Simulation summary

According to PBEsol, the band of the torsion of OH bonded to Zr (one mode per cell) at the reacting site after the step Zr-O-H* + HfCl4 → Zr-O-HfCl3* + HCl (earlier: ZrCl4 binds at O-H and loses Cl as HCl, then H2O replaces the grafted group's Cl with OH, releasing HCl (three times)) on α-cristobalite SiO2(101) surface with 4.9 single silanol groups per nm² (1.6 nm² cell) (remark: not checked against measurements; the product may have lower forms; less sure, as it couples to atoms that were held; rough, from few k-points) has an I_IR per cell (in-plane, x + y) of 44 km/mol.